Simulation summary

At the PBE+D3(BJ) level, Cd2HgS2Se (P3m1) (+1.6% biaxial strain in the (0001) plane, other dimensions held) shows a strain-induced change in total energy of 5.260 meV per atom and a direction-averaged in-plane stress σip (positive for tension) of 1.896 GPa.
According to GGA-PBEsol, zinc germanium nitride (#160) (biaxially strained by -1.6% in the (0001) plane) has a strain-induced change in total energy of 6.995 meV per atom and a direction-averaged in-plane stress σip (positive for tension) of -6.053 GPa.